With DFT-r2SCAN, we obtain for orthorhombic Cs₂MnTe₂ (Ibam) a crystal density of 4.32 g cm⁻³, a formation energy with respect to competing phases of -37 meV per atom and a cohesive energy of 2.96 eV/atom. With DFT-PBEsol, we obtain for orthorhombic FeAsSe (Pmn2₁) a crystal density of 7.48 g cm⁻³ and a DOS at the Fermi level of 0.39 per eV per atom. When FeAsSe (arsenopyrite type, P21/c) is measured, the density is 7.24 g/cm³ (298 K, X-ray density). With DFT-r2SCAN, we obtain for rhombohedral LuMg₂TaO₆ (R3) a crystal density of 7.27 g cm⁻³, a formation energy with respect to competing phases of 37 meV per atom and a cohesive energy of 6.54 eV/atom. Calculations on orthorhombic Gd₆PdGa₃ (Amm2) with DFT-r2SCAN yield a crystal density of 8.12 g cm⁻³, a formation energy with respect to competing phases of 44 meV per atom, a cohesive energy of 4.24 eV/atom and a DOS at the Fermi level of 0.93 per eV per atom.